Computed values

1. Mg substituting for Al at the Σ5 (310)[001] symmetric tilt grain boundary in θ-CuAl2, solute coverage of 1.1 nm⁻²: RPBE (remark: not checked against measurements; may include another fault beside the boundary) segregation energy from the same sort of site in bulk CuAl2 (negative if bound) (most stable site) -0.36 eV